When Ga2SSe2 in No. 109 is calculated with DFT-HSE06, the theoretical bandgap is 2.8 eV.

We ran PBEsol+DMFT on Zn2VSe2S2 in No. 5 (1:1 superlattice) and found that its theoretical bandgap is 0.0 eV.

When Zn2SSe in No. 122 is calculated with DFT-PBEsol, the theoretical bandgap is 1.6 eV.

When MoSe2F in No. 166 is calculated with DFT-HSE06, the theoretical bandgap is 0.0 eV.

When Sr2AlInBi4 in P4/mmm (1 + 1 superlattice) is calculated with DFT-HSE06, the theoretical bandgap is 0.0 eV.

We ran DFT-r2SCAN on Zr2Ta2Pt4SiGe3 in P1 (2 + 2 superlattice) and found that its theoretical bandgap is 0.0 eV.

When KNaNb2O6 in No. 123 (1:1 superlattice) is calculated with DD-r²SCANH, the theoretical bandgap is 3.2 eV.

When Fe3Ru in No. 194 is calculated with DFT-r2SCAN, the theoretical bandgap is 0.0 eV.

We ran HSE12s on Ni2GaSnAl in No. 13 (2:2 superlattice) and found that its theoretical bandgap is 0.0 eV.

When Cu3Ag3Sn2 in Pmm2 (1 + 1 superlattice) is calculated with AM05, the theoretical bandgap is 0.0 eV.

When LuScH2Br4 in No. 164 (2:2 superlattice) is calculated with HSEsol, the theoretical bandgap is 3.6 eV.

When CaBiSbO4 in No. 12 (2:2 superlattice) is calculated with AM05, the theoretical bandgap is 1.9 eV.

When BaNiS3 in P63/mmc is calculated with DFT-HSE06 (remark: doubtful), the theoretical bandgap is 0.7 eV.

When ZrNi2SiGe in No. 107 (1:1 superlattice) is calculated with DFT-HSE06, the theoretical bandgap is 0.0 eV.

We ran DFT (LDA) on TiHfCN in No. 12 and found that its theoretical bandgap is 0.0 eV.

We ran DFT-r2SCAN on BaCaCuZn4Ge3 in No. 115 (2:2 superlattice) and found that its theoretical bandgap is 0.0 eV.

When YNiCuZn in R3m is calculated with TASK, the theoretical bandgap is 0.0 eV.

When YLuAg2Te4 in P-3m1 (2 + 2 superlattice) is calculated with DFT-PBEsol, the theoretical bandgap is 0.3 eV.

We ran DFT-HSE06 on VPdPt in No. 47 (1:1 superlattice) and found that its theoretical bandgap is 0.0 eV.

When LaAlSe2 in Pm is calculated with M11-L, the theoretical bandgap is 1.0 eV.

We ran HSE12s on full-Heusler MnCo2Sn and found that its theoretical bandgap is 0.0 eV.

When Ta2NbMo3 in No. 12 is calculated with DFT-r2SCAN, the theoretical bandgap is 0.0 eV.

When Al2SeSBrCl in No. 6 (2:2 superlattice) is calculated with rev-vdW-DF2, the theoretical bandgap is 2.3 eV.

When InGaAs2 in No. 156 (1:1 superlattice) is calculated with r²SCAN0, the theoretical bandgap is 1.4 eV. When Ga0.5In0.5As (alloy, F-43m) is measured, the band gap is 0.72 eV (polycrystal, 300 K, direct, n = 5e16 to 2.5e18 cm-3, photoconductivity).